{"formula": "the gas-phase reaction GeH2(NMe2)2 → GeH2(NMe2) + NMe2", "xc": "a collision-limit estimate on r²SCAN-D4//PBE0-D3(BJ)", "remark": "not checked against measurements", "log10 k∞ (s⁻¹), upper bound, 200 °C": -8.2, "log10 k∞ (s⁻¹), upper bound, 300 °C": -3.2, "log10 k∞ (s⁻¹), upper bound, 400 °C": 0.2}
{"formula": "gas-phase reaction CuI + SiH₃ → Cu + SiH₃I", "xc": "transition-state theory with Eckart tunneling on ωB97M-V//ωB97X-D3(BJ)", "remark": "not checked against measurements; overstated, as the saddle lies below the reactants", "log₁₀[k∞(100 °C)/(cm³ molec⁻¹ s⁻¹)]": -9.4, "log₁₀[k∞(200 °C)/(cm³ molec⁻¹ s⁻¹)]": -9.4, "log₁₀[k∞(300 °C)/(cm³ molec⁻¹ s⁻¹)]": -9.6, "log₁₀[k∞(400 °C)/(cm³ molec⁻¹ s⁻¹)]": -9.9}